Relaxed structures from a DFT study of these cases:
- MoCl5 adsorbed on a full inhibitor layer of butyltrihydroxysilane (bound by Si(nBu)(OH)3 → SiC4H11O3* + ½ H2; 5.2 per nm²) on bare Mo(110)
- the reaction [C4H11O3Si]H* + MoCl5 → [C4H11O3Si]MoCl4* + HCl at a full inhibitor layer of butyltrihydroxysilane (bound by Si(nBu)(OH)3 → SiC4H11O3* + ½ H2; 5.2 per nm²) on bare Mo(110)
- the reaction MoCl5 → MoCl4* + Cl* at a full inhibitor layer of butyltrihydroxysilane (bound by Si(nBu)(OH)3 → SiC4H11O3* + ½ H2; 5.2 per nm²) on bare Mo(110)
- MoCl5 adsorbed on a full inhibitor layer of butyltrihydroxysilane (bound by Si(nBu)(OH)3 → SiC4H11O3* + ½ H2; 5.2 per nm²), less one molecule per cell, on bare Mo(110)
- the reaction MoCl5 → MoCl4* + Cl* at a full inhibitor layer of butyltrihydroxysilane (bound by Si(nBu)(OH)3 → SiC4H11O3* + ½ H2; 5.2 per nm²), less one molecule per cell, on bare Mo(110)

They can include metastable forms and reference structures, such as a clean host or a free molecule. Learned potentials proposed many of the starting structures, and made any amorphous part.

A slab (C32Cl5H88Mo89O24Si8, net moment 1.8 μB), relaxed in r2SCAN+rVV10 with the first 44 atoms held:
246
Lattice="12.9631 0 0 -6.1003 11.8623 0 0 0 32.5" pbc="T T F"
Mo 6.482 0 6
Mo 9.15 0.539 6
Mo 11.819 1.078 6
Mo 1.525 1.618 6
Mo 4.194 2.157 6
Mo 6.863 2.696 6
Mo 9.532 3.235 6
Mo -0.762 3.774 6
Mo 1.906 4.314 6
Mo 4.575 4.853 6
Mo 7.244 5.392 6
Mo -3.05 5.931 6
Mo -0.381 6.47 6
Mo 2.288 7.01 6
Mo 4.957 7.549 6
Mo 7.625 8.088 6
Mo -2.669 8.627 6
Mo 0 9.166 6
Mo 2.669 9.706 6
Mo 5.338 10.245 6
Mo -4.957 10.784 6
Mo -2.288 11.323 6
Mo 0 0 8.223
Mo 2.669 0.539 8.223
Mo 5.338 1.078 8.223
Mo 8.007 1.618 8.223
Mo 10.676 2.157 8.223
Mo 0.381 2.696 8.223
Mo 3.05 3.235 8.223
Mo 5.719 3.774 8.223
Mo 8.388 4.314 8.223
Mo -1.906 4.853 8.223
Mo 0.763 5.392 8.223
Mo 3.431 5.931 8.223
Mo 6.1 6.47 8.223
Mo 8.769 7.01 8.223
Mo -1.525 7.549 8.223
Mo 1.144 8.088 8.223
Mo 3.813 8.627 8.223
Mo 6.482 9.166 8.223
Mo -3.813 9.706 8.223
Mo -1.144 10.245 8.223
Mo 1.525 10.784 8.223
Mo 4.194 11.323 8.223
Mo 9.142 0.532 10.438
Mo 11.804 1.073 10.447
Mo 4.192 2.156 10.442
Mo 6.863 2.697 10.423
Mo 1.917 4.339 10.448
Mo 2.297 7.013 10.444
Mo 7.627 8.086 10.449
Mo -2.676 8.626 10.444
Mo -0.004 9.153 10.447
Mo -4.961 10.787 10.448
Mo -2.301 11.313 10.437
Mo 1.522 1.621 10.453
Mo 9.533 3.229 10.462
Mo -0.753 3.769 10.452
Mo 4.589 4.872 10.464
Mo 7.254 5.397 10.453
Mo -3.039 5.935 10.451
Mo -0.375 6.472 10.472
Mo 4.953 7.551 10.455
Mo 2.67 9.708 10.465
Mo 5.331 10.243 10.46
Mo 0.372 11.85 10.461
Mo 12.948 0.019 12.582
Mo 5.313 1.088 12.565
Mo 7.997 1.609 12.621
Mo 10.671 2.149 12.621
Mo 0.404 2.694 12.594
Mo 3.066 3.235 12.559
Mo 5.747 3.773 12.636
Mo 8.395 4.29 12.598
Mo -1.895 4.834 12.621
Mo 0.819 5.412 12.607
Mo 6.16 6.496 12.645
Mo 8.809 7.024 12.64
Mo 1.161 8.124 12.627
Mo 3.769 8.604 12.627
Mo 6.459 9.176 12.609
Mo -3.85 9.695 12.624
Mo -1.207 10.214 12.64
Mo 1.468 10.816 12.623
Mo 2.625 0.534 12.657
Mo 3.491 5.923 12.684
Mo -1.481 7.512 12.66
Mo 4.195 11.321 12.658
O 8.01 1.613 14.7
O 3.162 3.15 14.737
O 5.634 3.779 14.711
O -1.902 4.799 14.746
O -1.316 10.311 14.677
O 4.299 11.167 14.74
O 2.445 0.55 14.765
O 5.337 1.048 14.819
O 3.898 5.715 14.843
O 6.338 6.45 14.775
O -1.13 7.331 14.79
O 1.037 8.401 14.811
O 6.854 11.842 14.824
O 10.556 2.385 14.926
H 4.155 3.26 14.9
O 8.545 4.176 14.888
O 8.705 7.07 14.889
O 6.29 9.347 14.898
O -3.873 9.68 14.889
H 7.792 0.113 15.011
O 0.734 2.631 15.038
H 10.975 3.314 14.957
H 9.272 4.822 15.04
O 0.656 5.374 14.958
H 7.714 6.723 14.972
H 0.067 8.05 14.954
O 3.568 8.769 14.994
H 3.726 9.783 14.95
H -2.993 10.128 15.025
O 1.19 11.102 14.952
H -5.111 11.784 14.985
H 5.933 1.788 15.053
H 0.783 4.412 15.129
H 5.872 8.51 15.166
H -0.019 2.072 15.296
Si 8.976 2.643 15.443
Si 5.423 5.253 15.383
Si -0.912 5.856 15.439
Si -0.399 11.38 15.433
Si 2.264 1.983 15.466
H 3.349 6.205 15.515
Si 5.708 10.836 15.459
Si -3.974 8.352 15.917
Si 2.241 8.423 15.921
H -1.824 8.23 16.027
H 1.688 6.274 16.07
O 2.368 6.866 16.459
O -2.546 8.347 16.676
H 6.765 8.286 17.074
H 2.399 10.53 17.1
H 11.764 1.362 17.213
C 5.612 5.004 17.21
C -0.811 11.367 17.232
H -1.887 11.597 17.239
C 2.585 2.078 17.274
C 8.75 2.521 17.263
H 2.294 4.237 17.336
H 6.707 4.94 17.331
C -1.047 5.806 17.278
C 7.822 8.267 17.34
C 5.482 11.052 17.282
H 3.681 2.067 17.372
H 7.662 2.486 17.396
H 5.259 3.984 17.417
C 2.107 9.517 17.394
H 4.397 11.019 17.425
H -2.126 5.871 17.463
H 9.11 1.534 17.584
H -0.753 4.803 17.614
H -0.776 10.333 17.594
H -0.394 7.846 17.675
H 1.047 9.595 17.651
H 0.227 0.538 17.846
C 12.095 0.527 17.85
H 2.249 1.196 17.827
H 9.004 4.595 17.828
H 7.999 7.26 17.753
H 5.876 1.479 17.891
H 0.932 3.296 17.93
C 2.028 3.349 17.929
H 5.884 10.233 17.877
H 5.256 6.99 18.03
H -5.002 10.314 18.025
H 10.408 3.596 18.137
C -0.353 6.86 18.15
H 7.088 0.249 18.191
C 6.008 0.435 18.21
C 9.316 3.602 18.18
H 3.959 5.853 18.311
C 5.049 5.943 18.278
H 0.703 6.61 18.266
H 3.94 8.969 18.444
C 8.128 9.308 18.422
C 2.87 9.086 18.655
H -3.774 9.281 18.679
H 2.522 8.101 18.985
H 10.505 0.786 19.261
C 11.6 0.757 19.275
H -1.045 2.908 19.326
C 2.517 3.524 19.361
H 3.6 3.692 19.351
H -2.053 7.265 19.385
H 6.338 8.627 19.416
H 2.975 11.094 19.397
C -1.008 6.962 19.521
C 5.48 0.276 19.628
H 4.407 0.476 19.635
C 8.849 3.417 19.619
H 7.756 3.465 19.63
H 2.005 5.622 19.621
C 5.641 5.62 19.649
H 6.718 5.825 19.622
C 7.299 9.08 19.691
H 5.548 4.542 19.824
C 2.678 10.107 19.772
C -0.818 2.019 19.921
H 9.107 2.406 19.95
H 2.369 2.586 19.901
H -0.527 11.087 19.924
H 5.778 11.759 19.89
H 0.263 1.948 20.041
H -1.032 5.967 19.976
H -0.316 8.946 20.027
H 1.609 10.184 19.996
H 0.73 4.495 20.093
C 1.811 4.654 20.091
H 9.241 5.456 20.237
H 8.327 7.25 20.243
H 7.08 10.035 20.166
Cl 2.046 0.034 20.314
H 6.022 2.217 20.426
C -0.304 7.938 20.448
C 9.421 4.438 20.586
H 0.738 7.649 20.611
H 7.248 0.971 20.688
C 6.171 1.157 20.654
H 10.5 4.318 20.698
H 5.099 7.454 20.674
C 8.027 8.199 20.693
C 4.995 6.376 20.798
H 11.716 2.165 20.914
H 3.93 6.151 20.864
H 4.527 9.752 20.854
H -4.032 8.703 21.04
C 3.451 9.791 21.042
H 2.132 4.715 21.131
H -0.793 7.99 21.421
H 3.149 8.827 21.459
H 8.973 4.343 21.576
H 7.411 7.975 21.565
H 5.766 0.979 21.651
H 5.45 6.109 21.753
H 3.28 10.55 21.807
Cl -2.243 10.403 22.579
Cl 2.648 2.218 22.705
Cl 6.836 11.207 22.731
Mo 2.144 0.014 22.766
Cl -3.884 11.814 25.074

A slab (C32Cl5H88Mo89O24Si8, net moment 1.8 μB), relaxed in r2SCAN+rVV10 with the first 44 atoms held:
246
Lattice="12.9631 0 0 -6.1003 11.8623 0 0 0 32.5" pbc="T T F"
Mo 6.482 0 6
Mo 9.15 0.539 6
Mo 11.819 1.078 6
Mo 1.525 1.618 6
Mo 4.194 2.157 6
Mo 6.863 2.696 6
Mo 9.532 3.235 6
Mo -0.762 3.774 6
Mo 1.906 4.314 6
Mo 4.575 4.853 6
Mo 7.244 5.392 6
Mo -3.05 5.931 6
Mo -0.381 6.47 6
Mo 2.288 7.01 6
Mo 4.957 7.549 6
Mo 7.625 8.088 6
Mo -2.669 8.627 6
Mo 0 9.166 6
Mo 2.669 9.706 6
Mo 5.338 10.245 6
Mo -4.957 10.784 6
Mo -2.288 11.323 6
Mo 0 0 8.223
Mo 2.669 0.539 8.223
Mo 5.338 1.078 8.223
Mo 8.007 1.618 8.223
Mo 10.676 2.157 8.223
Mo 0.381 2.696 8.223
Mo 3.05 3.235 8.223
Mo 5.719 3.774 8.223
Mo 8.388 4.314 8.223
Mo -1.906 4.853 8.223
Mo 0.763 5.392 8.223
Mo 3.431 5.931 8.223
Mo 6.1 6.47 8.223
Mo 8.769 7.01 8.223
Mo -1.525 7.549 8.223
Mo 1.144 8.088 8.223
Mo 3.813 8.627 8.223
Mo 6.482 9.166 8.223
Mo -3.813 9.706 8.223
Mo -1.144 10.245 8.223
Mo 1.525 10.784 8.223
Mo 4.194 11.323 8.223
Mo 9.144 0.536 10.432
Mo 1.525 1.622 10.449
Mo 4.2 2.153 10.423
Mo 6.868 2.704 10.426
Mo -0.757 3.773 10.447
Mo 1.909 4.318 10.449
Mo 7.258 5.413 10.448
Mo 2.294 7.006 10.446
Mo -0.006 9.145 10.446
Mo -4.966 10.78 10.443
Mo -2.299 11.308 10.432
Mo 11.814 1.083 10.452
Mo 9.536 3.241 10.459
Mo 4.586 4.871 10.459
Mo -3.045 5.943 10.458
Mo -0.382 6.468 10.477
Mo 4.959 7.558 10.457
Mo 7.626 8.089 10.463
Mo -2.68 8.622 10.451
Mo 2.666 9.7 10.462
Mo 5.33 10.242 10.461
Mo 0.375 11.847 10.456
Mo 12.949 0.024 12.585
Mo 2.665 0.534 12.577
Mo 5.332 1.071 12.568
Mo 7.995 1.619 12.595
Mo 10.667 2.161 12.612
Mo 3.081 3.207 12.582
Mo 5.76 3.789 12.561
Mo 8.406 4.322 12.614
Mo -1.91 4.834 12.64
Mo 0.801 5.378 12.617
Mo 3.488 5.913 12.637
Mo 1.171 8.101 12.636
Mo 3.764 8.604 12.64
Mo 6.442 9.21 12.63
Mo -3.849 9.706 12.634
Mo -1.196 10.205 12.62
Mo 1.469 10.799 12.613
Mo 4.162 11.33 12.636
Mo 0.415 2.675 12.667
Mo 6.133 6.52 12.669
Mo 8.775 7.047 12.668
Mo -1.48 7.508 12.683
O 7.969 1.633 14.701
O 3.171 3.148 14.685
O -1.918 4.797 14.747
O -1.302 10.292 14.68
O 4.173 11.216 14.714
O 12.858 0.099 14.837
O 2.579 0.636 14.793
O 5.49 1.051 14.825
O 0.619 2.557 14.846
O 5.72 3.804 14.777
O 6.172 6.488 14.805
O -1.112 7.304 14.798
O 1.118 8.296 14.815
H 6.376 1.518 14.904
O 10.516 2.322 14.906
H 4.979 3.174 14.947
O 8.575 4.2 14.887
H 3.323 4.541 14.896
O 0.639 5.266 14.861
O 3.74 5.498 14.893
O 6.251 9.504 14.922
O -3.754 9.782 14.899
H 3.675 9.796 14.908
H -2.753 10.026 14.947
O 1.202 11.028 14.942
H -0.098 1.087 15.017
H 11.044 3.165 15.004
H 0.681 4.28 15.005
H 9.38 4.774 15.006
O 8.604 7.203 14.965
H 0.152 7.994 14.989
O 3.59 8.779 14.953
H 1.77 11.833 15.045
H 7.657 6.854 15.06
H -3.972 11.697 15.116
H 5.77 8.7 15.188
Si 2.112 2.145 15.391
Si 8.956 2.657 15.44
Si -0.863 5.818 15.428
Si -0.38 11.357 15.441
Si 5.316 5.301 15.454
Si 5.587 10.976 15.46
H 2.804 6.239 15.999
H -1.86 8.097 16.033
Si 2.315 8.367 15.957
Si -3.99 8.492 15.97
O 2.541 6.929 16.638
O -2.558 8.322 16.689
H 6.774 8.377 17.095
H 2.392 10.538 17.087
C 2.393 2.15 17.204
C -0.81 11.364 17.233
H -1.879 11.633 17.236
H 11.782 1.467 17.322
H 3.49 2.145 17.307
C 8.746 2.546 17.262
C 5.533 4.978 17.26
C -0.998 5.782 17.266
C 7.774 8.741 17.349
C 5.34 11.174 17.279
H 7.657 2.545 17.406
H 5.233 3.929 17.407
H 2.025 4.294 17.437
H 6.631 4.96 17.37
H -2.074 5.892 17.448
C 2.115 9.522 17.382
H 4.254 11.207 17.406
H 7.683 9.824 17.497
H 9.077 1.551 17.587
H -0.743 4.771 17.606
H 1.052 9.58 17.632
H -0.81 10.332 17.601
H 2.073 1.224 17.693
H -0.324 7.807 17.681
H 9.093 4.617 17.787
H 5.676 10.305 17.848
H 0.163 0.506 17.937
C 12.036 0.578 17.916
H 5.896 1.467 17.902
H 0.723 3.252 17.985
C 1.814 3.348 17.959
H 10.446 3.56 18.131
C -0.259 6.808 18.13
H 7.112 0.228 18.16
C 6.034 0.419 18.205
C 9.355 3.619 18.163
H 0.801 6.555 18.171
H 5.113 6.885 18.209
H 3.84 5.711 18.382
C 4.927 5.82 18.381
H 3.953 8.984 18.418
H 8.324 7.035 18.581
C 2.886 9.098 18.641
C 8.214 8.124 18.685
H 2.548 8.109 18.963
H -3.764 8.512 18.959
C 11.525 0.741 19.343
H 10.433 0.823 19.315
C 2.347 3.407 19.383
H 3.427 3.59 19.353
H 3.017 11.092 19.418
H -1.033 2.861 19.536
C -0.839 6.875 19.537
H -1.877 7.22 19.478
H 6.232 8.079 19.518
C 5.549 0.24 19.638
C 8.869 3.489 19.602
H 7.778 3.569 19.601
H 4.488 0.496 19.692
C 5.5 5.406 19.733
H 6.574 5.624 19.74
H 2.235 2.417 19.83
H 5.417 4.316 19.829
H 1.795 5.455 19.837
C 7.225 8.448 19.798
C 2.712 10.102 19.773
H -0.875 5.862 19.948
H 7.146 9.537 19.875
H -0.502 11.037 19.892
Cl -4.08 11.53 19.887
H 5.652 11.688 19.901
H 9.094 2.481 19.966
H 1.647 10.187 20.011
C -0.852 1.929 20.079
H -0.064 8.81 20.112
H 0.224 1.807 20.202
C 1.658 4.45 20.243
H 9.316 5.536 20.166
H 0.586 4.258 20.296
H 6.22 2.121 20.484
C 9.464 4.522 20.543
H 0.998 7.46 20.534
C -0.046 7.777 20.467
H 7.404 0.816 20.613
C 6.335 1.048 20.656
H 10.538 4.372 20.667
H 4.563 9.648 20.813
C 4.82 6.069 20.92
H 4.899 7.155 20.869
H 3.761 5.815 20.952
C 3.494 9.742 21.026
H 11.673 2.034 21.073
H 7.662 6.791 21.14
C 7.639 7.882 21.147
H 2.04 4.44 21.264
H 8.637 8.231 21.416
H 3.151 8.791 21.441
H 9.008 4.466 21.533
H -0.458 7.774 21.476
H 5.987 0.841 21.669
H 3.379 10.502 21.8
H 5.268 5.75 21.863
H 6.956 8.194 21.938
Cl -2.26 9.908 22.063
Cl 3.041 1.773 22.303
Mo -3.829 11.515 22.347
Cl 6.897 11.146 22.456
Cl -3.636 11.395 24.647

A slab (C32H88Mo88O24Si8), relaxed in r2SCAN+rVV10 with the first 44 atoms held:
240
Lattice="12.9631 0 0 -6.1003 11.8623 0 0 0 30" pbc="T T F"
Mo 6.482 0 6
Mo 9.15 0.539 6
Mo 11.819 1.078 6
Mo 1.525 1.618 6
Mo 4.194 2.157 6
Mo 6.863 2.696 6
Mo 9.532 3.235 6
Mo -0.762 3.774 6
Mo 1.906 4.314 6
Mo 4.575 4.853 6
Mo 7.244 5.392 6
Mo -3.05 5.931 6
Mo -0.381 6.47 6
Mo 2.288 7.01 6
Mo 4.957 7.549 6
Mo 7.625 8.088 6
Mo -2.669 8.627 6
Mo 0 9.166 6
Mo 2.669 9.706 6
Mo 5.338 10.245 6
Mo -4.957 10.784 6
Mo -2.288 11.323 6
Mo 0 0 8.223
Mo 2.669 0.539 8.223
Mo 5.338 1.078 8.223
Mo 8.007 1.618 8.223
Mo 10.676 2.157 8.223
Mo 0.381 2.696 8.223
Mo 3.05 3.235 8.223
Mo 5.719 3.774 8.223
Mo 8.388 4.314 8.223
Mo -1.906 4.853 8.223
Mo 0.763 5.392 8.223
Mo 3.431 5.931 8.223
Mo 6.1 6.47 8.223
Mo 8.769 7.01 8.223
Mo -1.525 7.549 8.223
Mo 1.144 8.088 8.223
Mo 3.813 8.627 8.223
Mo 6.482 9.166 8.223
Mo -3.813 9.706 8.223
Mo -1.144 10.245 8.223
Mo 1.525 10.784 8.223
Mo 4.194 11.323 8.223
Mo 9.143 0.537 10.434
Mo 4.201 2.156 10.429
Mo 6.866 2.706 10.431
Mo -0.006 9.144 10.447
Mo -4.965 10.782 10.445
Mo -2.298 11.31 10.433
Mo 11.814 1.083 10.455
Mo 1.526 1.623 10.452
Mo 9.535 3.24 10.461
Mo -0.757 3.771 10.451
Mo 1.91 4.318 10.454
Mo 4.586 4.872 10.463
Mo 7.258 5.411 10.452
Mo -3.046 5.942 10.46
Mo -0.382 6.466 10.478
Mo 2.294 7.005 10.451
Mo 4.959 7.558 10.46
Mo 7.626 8.089 10.464
Mo -2.679 8.621 10.45
Mo 2.665 9.7 10.463
Mo 5.332 10.243 10.461
Mo 0.376 11.849 10.455
Mo -0.011 0.022 12.587
Mo 2.668 0.539 12.576
Mo 5.329 1.074 12.567
Mo 7.993 1.62 12.594
Mo 10.665 2.155 12.615
Mo 3.083 3.215 12.592
Mo 5.759 3.796 12.572
Mo 8.401 4.321 12.616
Mo -1.911 4.829 12.633
Mo 0.804 5.379 12.617
Mo 3.482 5.917 12.639
Mo 1.169 8.099 12.636
Mo 3.767 8.608 12.634
Mo 6.447 9.211 12.626
Mo -3.843 9.706 12.626
Mo -1.188 10.206 12.607
Mo 1.469 10.798 12.608
Mo 4.162 11.329 12.631
Mo 0.412 2.672 12.66
Mo 6.129 6.522 12.666
Mo 8.776 7.045 12.662
Mo -1.483 7.502 12.678
O 7.953 1.621 14.717
O 3.174 3.163 14.727
O -1.302 10.272 14.685
O 4.154 11.216 14.727
O 2.589 0.636 14.822
O 5.477 1.056 14.847
O 5.708 3.819 14.824
O -1.924 4.773 14.758
O 6.171 6.523 14.826
O -1.101 7.284 14.836
O 1.108 8.298 14.834
O 12.864 0.095 14.872
H 6.368 1.521 14.906
O 0.61 2.551 14.893
O 8.575 4.197 14.926
H 3.315 4.572 14.931
O 0.65 5.24 14.883
O 3.731 5.525 14.949
O -3.722 9.797 14.893
H 3.658 9.801 14.925
H -2.702 10.037 14.92
H 7.845 0.002 15.036
H -0.097 1.091 15.023
O 10.513 2.314 14.95
H 4.932 3.216 14.953
H 11.021 3.178 15.007
H 0.681 4.248 14.999
H 9.402 4.751 15.006
O 8.586 7.215 14.989
H 0.143 7.97 14.995
O 3.587 8.783 15.008
O 6.248 9.494 14.954
O 1.198 11.034 14.978
H 7.624 6.885 15.062
H -3.999 11.698 15.093
H 5.732 8.696 15.17
Si 2.111 2.145 15.39
Si 8.945 2.645 15.44
Si -0.855 5.783 15.419
Si 5.575 10.97 15.441
Si -0.39 11.357 15.419
Si 5.32 5.33 15.459
Si -3.963 8.511 15.94
H -1.859 8.025 16.016
Si 2.292 8.376 15.972
H 2.804 6.264 16.057
O 2.51 6.949 16.695
O -2.545 8.292 16.682
H 2.329 10.556 17.094
H -1.991 11.561 17.091
C 2.41 2.123 17.223
H 6.859 8.422 17.183
C -0.917 11.339 17.198
H 3.505 2.045 17.299
C 8.683 2.488 17.266
C 5.569 5.077 17.284
C -1.02 5.695 17.263
C 7.837 8.885 17.334
H 7.662 9.966 17.298
C 5.303 11.158 17.274
H 11.963 1.396 17.385
H 7.589 2.496 17.366
H 6.664 4.974 17.356
H -2.103 5.788 17.416
C 2.038 9.545 17.392
H 4.221 11.299 17.37
H 5.186 4.071 17.513
H 2.166 4.274 17.484
H 8.989 1.475 17.561
H -0.766 4.674 17.573
H 0.962 9.606 17.577
H -0.903 10.306 17.563
H 2.028 1.207 17.686
H -0.373 7.709 17.73
H 5.529 10.238 17.816
H 5.683 1.463 17.884
H 9.038 4.53 17.879
H 0.217 0.296 18.003
C 12.099 0.473 17.965
C 1.933 3.34 18.015
H 0.841 3.311 18.094
H 5.329 7.085 18.081
C 5.773 0.426 18.233
C 9.264 3.515 18.232
C -0.322 6.707 18.171
H 10.357 3.444 18.253
H 0.739 6.465 18.253
H 6.846 0.243 18.357
H 3.985 6.029 18.397
C 5.076 6.052 18.352
H 3.811 9.035 18.545
C 8.375 8.522 18.722
C 2.732 9.154 18.7
H 8.435 7.431 18.823
H -3.563 8.885 18.835
H 2.376 8.173 19.029
H 10.495 0.871 19.326
H 3.623 3.556 19.318
C 11.572 0.68 19.381
C 2.542 3.4 19.412
H -2.03 7.004 19.422
H 2.813 11.17 19.434
H 4.011 0.484 19.454
C -0.968 6.767 19.549
C 5.082 0.293 19.586
H -0.85 2.765 19.613
H 7.617 3.428 19.594
C 8.708 3.352 19.643
C 5.661 5.733 19.726
H 6.744 5.908 19.704
H 6.467 8.797 19.67
H 2.043 5.468 19.826
C 7.509 9.094 19.837
C 2.493 10.186 19.797
H 7.525 10.189 19.767
H 2.426 2.423 19.895
H 5.539 4.661 19.921
H -0.939 11.114 19.92
H 5.581 11.606 19.939
H 8.921 2.337 19.999
H -0.929 5.773 20.01
H -0.356 8.786 20.012
H 1.416 10.27 19.978
C -0.711 1.812 20.131
H 0.364 1.639 20.215
C 1.932 4.483 20.288
H 9.072 5.392 20.28
H 5.544 2.267 20.352
H 0.863 4.31 20.431
C -0.323 7.792 20.468
C 5.649 1.22 20.649
C 9.252 4.373 20.631
H 0.727 7.553 20.658
H 5.133 7.599 20.703
H 6.714 1.03 20.805
H 10.331 4.262 20.759
H 3.957 6.314 20.927
C 5.026 6.525 20.859
H 4.291 9.81 20.946
H 11.851 1.924 21.14
C 3.21 9.866 21.099
C 7.959 8.658 21.223
H 2.4 4.518 21.273
H 7.929 7.569 21.317
H -0.831 7.851 21.433
H -3.976 8.977 21.416
H 2.886 8.903 21.501
H 5.141 1.094 21.606
H 8.785 4.27 21.612
H 5.478 6.283 21.822
H 3.023 10.627 21.86
H 7.324 9.076 22.006
